Simulation summary

formula & symmetry & theory & hole-band spin splitting [meV] & CB spin splitting [meV] \\
\hline
TlZnInCl6 & P312 & r²SCAN with spin–orbit coupling & 3 & 170 \\